tolbachite (CuCl2) by r2SCAN meta-GGA → highest zone-centre vibrational wavenumber excluding the longitudinal-optical (LO) shift 312 cm^-1, ratio of strongest-line to total infrared intensity (I_max/I_tot) 68 %, integrated intensity of the strongest infrared band 170 km/mol per formula unit, total integrated infrared absorption intensity per unit volume 3.68 km/mol per Å³, frequency ω of the phonon with the highest infrared intensity 282 cm^-1
LaAg8Zn4 (I4/mmm) by r2SCAN meta-GGA → highest zone-centre vibrational wavenumber excluding the longitudinal-optical (LO) shift 218 cm^-1, lowest optic-mode frequency ω_opt,min 57 cm^-1, ν(La) for oscillation in unison with its own images 94 cm^-1
α-NdB3O6 by r2SCAN meta-GGA → highest zone-centre vibrational wavenumber excluding the longitudinal-optical (LO) shift 1447 cm^-1, dS/dΩ of the strongest Raman line with ω > 50 cm⁻¹ 21.1 10⁻⁹ per cm and steradian, area of the most intense Raman band as a percentage of the total spectral area 15 %, total Raman scattering efficiency above 50 cm⁻¹ (excluding LO modes) 144.1 10⁻⁹ per cm and steradian
BaCo(SO4)2 (P4/ncc) by PBEsol+U → highest zone-centre vibrational wavenumber excluding the longitudinal-optical (LO) shift 1243 cm^-1, ratio of strongest-line to total infrared intensity (I_max/I_tot) 28 %, integrated intensity of the strongest infrared band 2047 km/mol per formula unit, total integrated infrared absorption intensity per unit volume 45.64 km/mol per Å³